Calculated properties

Calculations on trirutile Al₂TeO₆ with PBE yield a hole effective mass (harmonic mean over directions) of 1.306 m0.
Calculations on Al₂Ga₃InN₆ [Cm, no. 8] (ε_biax = +1% in the (001) plane) with PBEsol (remark: doubtful) yield a hole effective mass (harmonic mean over directions) of 0.586 m0.